First-principles data

Formula	Case	Functional	Remark	Result
wurtzite Zn0.67Mg0.33O with Be on 8.33% of the cation sites	stress-free, one quasi-random Zn28Mg16Be4O48 cell	r2SCAN+rVV10	the same calculation in HSE06 missed its lab check	calculated bandgap (counting any defect levels) 2.22 eV
TiO2/SiO2 superlattice (rutile phase, (101) stacking)	1 and 1 cation planes in turn, stress-free, space group P21	GGA-PBEsol	not checked against measurements	calculated bandgap 1.67 eV